Simulation summary

Calculations on monoclinic strontium sulfite (SrSO₃) in #11 with DFT-PBEsol yield a density of 3.999 g/cm³, a mean distance to the nearest neighbour of 1.752 Å, a lattice constant a of 4.402 Å, a lattice constant b of 5.253 Å, a lattice constant c of 6.265 Å and a β of the conventional cell of 106.0 °. In the lab, SrSO3 (orthorhombic) shows a density of 3.9 g/cm³.
Calculations on RuCo in Pm-3m with DFT-PBE yield a density of 10.64 g/cm³, a mean distance to the nearest neighbour of 2.532 Å, a lattice constant a of 2.923 Å and a mean distance from the Co site to its 8 nearest neighbours of 2.532 Å.